crystal  system  method  remark  ideal coercive field from the steepest point of the switching energy profile, forward [MV/cm]  intrinsic switching field from the maximum slope of the energy path, backward [MV/cm]
polar orthorhombic (Pca21) HfO2  (111) film at -3% biaxial strain, uniform polarization reversal with the polar and spacer layers swapping roles  PBEsol  the same calculation in r2SCAN+rVV10 missed its lab check; real films switch at far lower fields  12.6  15.0